Within r²SCAN+rVV10, rubidium azide (RbN₃) (Cmcm, orthorhombic) is found to have a pressure coefficient of the mean refractive index of 30.31 10⁻³ per GPa, a largest stress-optical coefficient of 83.8 per TPa, a largest longitudinal-mode acousto-optic figure of merit of 122.18 10⁻¹⁵ s³/kg and a largest Brillouin scattering figure of merit n⁷p²/ρv of 1316.5 10⁻⁹ m² s/kg. Within r²SCAN+rVV10, Yb₃Mg (Pm3̄m, cubic) is found to have a volume of 30.9 Å3/atom. Th₂IrC₂ (I4/mmm, tetragonal) was studied in vdW-DF3-opt2, where its ΔH_f equals -0.50 eV per atom. Within r²SCAN, Ta₂CuH₃ (P4/nmm, tetragonal) is found to have a volume of 9.2 Å3/atom.